{"compound": "hydroxylated wurtzite ZnO(0001), with 5.6 bridging OH per nm²", "system": "surface Zn atom (bonded to 3 O, and to C and Zn of the adsorbate; 1.2 Å below the adsorbate-free surface's top heavy atom) beside intact adsorbed ZnEt2, coverage 0.92 per nm²", "method": "r2SCAN ΔSCF on r2SCAN+rVV10 geometries", "remark": "its lab check passed, but had no case like this; the slab has an unscreened polarization field; the slab's own field lowers the top's lines by roughly 0.2 eV against the substrate's; its calibration, in a metal, may not carry over; at best metastable, as a reacted form is lower; a bond of the surface opens", "core-level Zn 2p3/2 binding energy (from the vacuum level of the adsorbate-free surface, calibrated to one measured line) [eV]": 1024.75}